Simulation summary

With PET-OMAD-S (machine-learned potential), we obtain for the (100) surface of Ge2Si (Imma) (7.9 Å film, hydrogen-capped) a surface energy relative to the bulk and H2 molecules of 0.255 J/m². With vdW-DF2, we obtain for a neutral nitrogen vacancy in Cu4NH (P-42m) (referenced to the elemental phases, 24 atoms per supercell, biaxial ε∥ = +1.2% in (001)) (remark: doubtful: it relaxed to a cell whose proportions differ from the given one's by over 8%) a formation energy of -0.81 eV. With HSE06@PBE, we obtain for a neutral boron vacancy in cristobalite-type BPO4 (30-atom supercell) a calculated widest gap near the Fermi level of 6.134 eV, a calculated gap between filled and empty levels of 1.533 eV, a net spin moment of the cell of 3 μB and a largest spin moment on one atom of 0.364 μB. Calculations on ordered PbSe0.5Te0.5 (11-20) (R-3m) (thickness t = 6.7 Å) with PET-OMat-S (machine-learned potential) yield a surface energy of 0.45 J/m2. Calculations on TiPtCuAl3 (010) (Amm2) (thickness t = 7.4 Å) with DFT-PBEsol yield a mean distance to the nearest neighbour of 2.576 Å, a distance between the film's outermost nuclei of 5.707 Å and a shortest distance between two atoms of 2.504 Å. Calculations on Ga2TeSe (R-3m) with PET-OMat-S (machine-learned potential) yield an elastic constant C11 of 66.64 GPa, an elastic constant C12 of 36.27 GPa, an elastic constant C13 of 29.80 GPa, an elastic constant C33 of 68.62 GPa and an elastic constant C44 of 7.93 GPa. With PET-MAD-S 1.6 (machine-learned potential), we obtain for ordered W0.5Mo0.5N (P3m1) an elastic constant C44 of 42.61 GPa. With HSE06@PBE, we obtain for an isolated sheet of HfSSe (P2_1/m) (2 monolayers) an electron affinity of 4.68 eV. Calculations on AlAs (110) (thickness t = 22.3 Å) with PBE+D3(BJ) yield a surface energy of 0.96 J/m2. Calculations on marcasite-type FeP2 (010) (thickness t = 8.5 Å) with PW91 (remark: doubtful) yield a work function of 5.24 eV. Calculations on copper substituting for magnesium (next to 1 S and 3 Se) in Mg3SSe2 (Imm2) (substitution level 1/15) with hybrid DFT (HSE06) (remark: doubtful) yield a net spin moment of the cell of 1 μB. With DFT (r2SCAN), we obtain for Al3Sn (100) (I4/mmm) (thickness t = 6.4 Å) a work function of 4.28 eV. Calculations on a (100) slab of lautite (CuAsS) (Pnma) (thickness t = 16.9 Å) with DFT-PBEsol yield a surface energy of 0.49 J/m2. Calculations on a neutral molybdenum-on-tungsten antisite defect (next to 3 Mo, 1 Ta and 4 W) in TaW6Mo (R-3m) (32-atom supercell) with DFT (r2SCAN) yield a density of states within about 0.4 eV of the Fermi level of 0.365 states/eV per atom. Calculations on GaBAs2 (11-20) (R3m) (thickness t = 14.9 Å) with HSE06@PBE yield an electron affinity of 4.11 eV. Calculations on BeGePAs (R3m) with DFT (r2SCAN) yield a density of states within about 0.2 eV of the Fermi level of 0.056 states/eV per atom.